DFT results

compound, symmetry, method, net spin moment [μB/atom]
Mn3Gd2Sb4S12, "P-1, no. 2", DFT (r2SCAN), 0.00
MoPaK2O6, "I4/mmm, no. 139", DFT (r2SCAN), 0.00